Calculated properties

## lone niobium atom on a free-standing one-layer 1H-NbS2 membrane with one vacant S column (two S atoms missing)
rev-vdW-DF2 results
remark: the same calculation in r2SCAN+rVV10 missed its lab check; a lower state that displaces an atom of the sheet isn't counted
E_sheet + E_free atom − E_sheet+atom at the most stable site: 7.02 eV
most favourable site energy per Nb atom relative to bulk Nb: 0.32 eV
energy at the most stable site relative to an adatom on the pristine sheet: 0.40 eV

## non-crystalline In-Zn oxide of metal composition In:Zn = 1:3, O atom (bonded to 2 In and 1 Zn; 3.10 Å from the defect) at an O vacancy (charge +2; the missing O was bonded to 4 Zn; nearest metals Zn at 2.4 Å, Zn at 2.5 Å, Zn at 2.6 Å, Zn at 2.6 Å and Zn at 3.3 Å)
LAK on r²SCAN geometries results
remark: such values missed their lab check; a learned potential made the glass; includes a lasting rearrangement of the glass
C_Q (e²qQ/h) of ¹⁷O: 3.49 MHz